Calculated properties

Compound	Symmetry	System	Method	Remark	Result
oxygen interstitial defect in amorphous In-Ga-Zn oxide of metal composition In:Ga:Zn = 1:2:1	-	charge -2, as an oxide ion, with O bonded to Ga at 2.02 Å, Zn at 2.05 Å, In at 2.08 Å, In at 2.43 Å	r²SCAN	a learned potential made the glass	highest harmonic frequency from a partial Hessian of the defect atoms only 538 cm^-1; atoms-in-molecules (AIM) charge on that oxygen atom -1.29 e
baddeleyite (ZrO2)	-	Zr-site Sc paired with Zr-site Ge, charge 0, spin 1/2, about C1 symmetry, nucleus: Sc with 6 O at 2.05 to 2.28 Å, part of the defect, 2.85 Å from the atom with the most spin	HSE06	transition-metal guests' couplings missed their lab check; a lower, rearranged state exists	⁴⁵Sc HFC principal component Aii (smallest by absolute value) -0.56 MHz; ⁴⁵Sc A-tensor principal component of intermediate magnitude -0.71 MHz; scandium-45 principal hyperfine parameter of greatest magnitude 3.50 MHz; ⁴⁵Sc hyperfine A_iso (core-polarization term) -0.08 MHz
sp²-bonded amorphous phase of BN	-	reaction B-N + HBr → B-Br + H-N of one molecule with one B-N bond, one representative bond, d(B–N) = 1.48 Å, forming ∠B–N–B = 105° and 108°, attacked B bound to 3 N, leaving N to 3 B	r2SCAN+rVV10	not checked against measurements; the glass is a bond-switching model	reactant complex energy with respect to the isolated molecule and the empty glass -0.02 eV
hexagonal La2O3	P-3m1	Zr on La's site next to interstitial H, charge +1, spin 1/2, about C1 symmetry, nucleus: O with 1 H at 1.02 Å and 5 La at 2.47 to 2.94 Å, 1.02 Å from the atom with the most spin	HSE06	this charge is never the stable one	p contribution to the site's PAW-sphere spin magnetisation 0.079 electrons
monoclinic HfO2	P2_1/c, #14	F interstitial defect paired with Hf-site Y, in the q = -2 charge state	r²SCAN	such values missed their lab check	initial-state O 1s core-level binding energy shift relative to the pristine crystal for an atom 3.1 Å from the defect center -0.42 eV; initial-state O 1s ΔBE referenced to the defect-free host (1 atom, distance to defect center 3.3 Å, algebraic minimum over 2 nonequivalent sites at that distance) -0.57 eV; O 1s BE shift vs. defect-free bulk in the initial-state approximation (single atom 3.3 Å from the defect centre, higher-valued of 2 environments at this distance) -0.49 eV; initial-state O 1s core-level binding energy shift relative to the pristine crystal for an atom 3.5 Å from the defect center -0.64 eV; initial-state O 1s core-level binding energy shift relative to the pristine crystal for an atom 3.6 Å from the defect center -0.53 eV
an O vacancy with added H near the interface of amorphous HfO2 on amorphous SiO2	-	5.5 Å into the amorphous SiO2 from interface 1	HISS	one site in one model; the passivant doesn't stay bonded at the defect; its depth differs with its charge; the same calculation in HSE06 missed its lab check	E(+1/-1) − EV, with EV of amorphous HfO2 4.32 eV
Mo3Si	Pm-3n, #223	suspended (100)-oriented film, 1.16 nm in thickness,, 9-layer slab, Mo/Si-terminated on both sides	PBEsol on rescaled r2SCAN geometries	this method missed its lab check on elements' work functions	work function 4.69 eV
gas-phase reaction Cu(acac)(PF3) → Cu(acac) + PF3	-	acac: acetylacetonato	a collision-limit estimate on PBE0-D3(BJ)	not checked against measurements	upper-bound log10 k(p→∞) at 200 °C, with k in s⁻¹ 2.6; upper-bound log10 k(p→∞) at 300 °C, with k in s⁻¹ 5.3; upper-bound log10 k(p→∞) at 400 °C, with k in s⁻¹ 7.3
Si3N4 capped with SiO2	-	N atom (bonded to 1 B at 1.50 Å and 2 Si at 1.75 to 1.78 Å; bonded to the added B; 5.2 Å into the amorphous Si3N4 from the interface) at a Si dangling bond (backed by three N) with B in place of the Si (charge 0; 6.6 Å into the amorphous Si3N4 from the interface) in a stack	r2SCAN ΔSCF on HSE06 geometries	atoms' shifts narrowly missed their lab check; one small model of the interface	N 1s binding energy shift relative to the average inside the defect-free amorphous Si3N4 0.27 eV
(CH3)3CNH2 on Mo(110) in the presence of preadsorbed EtCp (2.3 ligands/nm²)	-	A = 1.75 nm²	rev-vdW-DF2	this method missed its lab check on clean surfaces; the clean surface's cell may differ in width	change in adsorption energy relative to the clean surface (positive = weaker binding) 0.60 eV
B3 AlAs	-	As vacancy defect paired with As-site Te, charge 0, atom: As with 4 Al at 2.44 to 2.46 Å, 4.1 Å from the defect	PBEsol ΔSCF on r2SCAN geometries	such values missed their lab check; one k-point can split like atoms by about 0.3 eV	As 3d binding energy shift with respect to the pristine bulk -0.18 eV
IrAl	Pm-3m, #221	Sn diffusion via vacancies, replacing aluminum, with an aluminum-site vacancy as its partner	r²SCAN	-	Bader charge on Sn in the most stable configuration 1.06 e; Sn magnetic moment in the lowest-energy configuration 0 μB; relaxation volume in the lowest-energy state 1.2 Å^3; shortest Sn-Ir distance in the lowest-energy state 2.61 Å; shortest Sn-Al distance in the lowest-energy state 3.03 Å